Within HSE06@PBE, Pb2ZrSnO6 [P4mm] is found to have a calculated band-gap energy of 3.50 eV.
Within r2SCAN+rVV10, monoclinic Ga3Al2P2Sb3 [Cm] (remark: doubtful: it includes the strain energy of another functional's geometry) is found to have a formation energy per atom of -0.32 eV/atom.